Calculated properties

Al2O3(0001) (α phase, clean surface), surface Al atom (bonded to 3 O, and to C of the adsorbate; 0.3 Å above the adsorbate-free surface's top heavy atom) beside intact adsorbed CF2, surface coverage 0.73 nm⁻²; HSE06 ΔSCF on r2SCAN+rVV10 geometries (remark: its lab check passed, but had no case like this; its calibration, in a metal, may not carry over; at best metastable, as a reacted form is lower); Al 2p3/2 binding energy (referenced to the vacuum level of the adsorbate-free surface, calibrated to one measured line): 78.66 eV
AlN(10-10), with one F on each top Al and one H on each top N, surface Al atom (bonded to F and 3 N, and to N of the adsorbate; 1.2 Å below the adsorbate-free surface's top heavy atom) beside intact adsorbed Hf(NMe2)4, coverage 1.08 per nm²; PBEsol ΔSCF on r2SCAN+rVV10 geometries (remark: its lab check passed, but had no case like this; its calibration, in a metal, may not carry over); Al 2p3/2 binding energy (referenced to the vacuum level of the adsorbate-free surface, calibrated to one measured line): 80.48 eV